{"formula": "Sr2NbO4", "sg": "I4/mmm", "case": "(101) surface", "xc": "PBEsol", "work function [eV]": 2.50}
{"formula": "IrAlSi6", "sg": "R-3m", "case": "(10-11) surface", "xc": "r²SCAN", "surface energy [J/m²]": 1.45}
{"formula": "LiBaSb", "sg": "P6₃/mmc", "xc": "HSE06", "density-of-states mass of the electrons in HSE06 [mₑ]": 1.06, "complexity factor of the electrons in HSE06": 4.7, "electron mass in HSE06, in the lightest direction [mₑ]": 0.30, "electron mass in HSE06, in the heaviest direction [mₑ]": 0.81, "least vertical distance from the electrons' band to the next, near its edge, in HSE06 [eV]": 0.38, "assured complexity factor of the electrons in HSE06": 4.7}
{"formula": "Ni₄Nb₂O₉", "sg": "P-3c1", "xc": "r²SCAN+U with the gap of HSE06, with independent particles", "film's extinction coefficient k at 193 nm": 1.13, "film's refractive index n at 193 nm": 2.29}